First-principles data

- hexagonal HfGe₂ (hafnium digermanide) (P6₂22, hexagonal), (0001) slab, 11.6 Å thick film: LDA (remark: doubtful: it includes the strain energy of another functional's geometry) surface energy 1.86 J/m2
- (10-10)-oriented rhombohedral Ag1 Al1 La4 Zn2 surface (R-3m, rhombohedral), 4.6 Å thick film: PET-MAD-S 1.6 (machine-learned potential) surface energy 0.89 J/m2
- (101)-oriented tetragonal Au2 Sn1 Sr3 surface (P4/mmm, tetragonal), 10.8 Å thick film: r2SCAN surface energy 0.76 J/m2
- (001)-oriented tetragonal Ge1 Mn1 Sc1 surface (I4/mmm, tetragonal), 6.7 Å thick film: HSE06 (remark: doubtful: it includes the strain energy of another functional's geometry) surface energy 1.17 J/m2
- (110)-oriented cubic Au1 Bi1 Ca2 surface (Fm-3m, cubic), 7.9 Å thick film: vdW-DF2 (remark: doubtful: it includes the strain energy of another functional's geometry) surface energy 0.49 J/m2
- Mo2SiGe3 (Cm), (010) surface, 4.9 Å film: MACE-MPA-0 (machine-learned potential) surface energy 1.84 J/m2
- (100)-oriented tetragonal Ir1 Pt1 Si2 Y1 surface (P4/nmm, tetragonal), 8.2 Å thick film: optB88-vdW (remark: doubtful: it includes the strain energy of another functional's geometry) surface energy 1.83 J/m2
- La3Zn2Al (P4/mmm), (110) surface, 10.4 Å film: BEEF-vdW (remark: doubtful: it includes the strain energy of another functional's geometry) surface energy 0.84 J/m2